Computed values

Sc3TiO (space group Pm-3m) by SCAN (remark: not the ground state) -> mean atomic volume 17.9 A^3/atom
HfZr2Zn3 (space group I4/mmm), I4/mmm order with 67% unlike pairs by r2SCAN -> mean atomic volume 18.1 A^3/atom